First-principles data

crystal & symmetry & system & theory & remark & result \\
\hline
free-standing (-111) slab of monoclinic (P21/c) Hf0.5Zr0.5O2 with 6 cation layers & - & Hf and Zr in alternate planes, 2×1 cell, bare, doped with 1 Si for Hf per 88 Å² cell, dopants in the middle layers & r²SCAN+rVV10 & not checked against measurements & reaction energy for Si doping from alpha-cristobalite, expelling monoclinic-phase HfO2 2.214 eV per Si; abs. change in face-to-face E_vac offset (doped vs. undoped) 0.19 eV \\
wurtzite GaN & P63mc & Sc on Ga's site next to a vacancy of N, in its lowest form at each charge & DD-r²SCAN & the spin is unsure; not checked against measurements & charge-state -1 relaxation volume, Fermi level pinned to the valence band edge 3.5 Å^3; defect relaxation volume in charge state -1 at E_F = E_CBM -2.5 Å^3; rate of change of the formation energy with equibiaxial tensile strain in (001), charge -1, Fermi level at the top of the valence band -23 meV/%; strain derivative of the defect formation energy for uniaxial stress along [100] (tensile strain positive), charge state -1, E_F at the VBM, minimum over defect orientations -40 meV/%; formation energy change per unit tensile strain under [100] uniaxial stress, highest value over orientations, q = -1, E_F at the valence band maximum 8 meV/% \\